We ran HISS on substitutional Cu at the In site with added H near the interface between amorphous Al2O3 and bixbyite In2O3(001) (3.7 Å past interface 1 into the bixbyite In2O3) (remark: one site in one model; shallow levels aren't counted) and found that its thermodynamically stable charge state q at E_F = E_v of bixbyite In2O3 is 1 e and its equilibrium charge state (E_F at the CBM of bixbyite-type In2O3) is 0.00 e.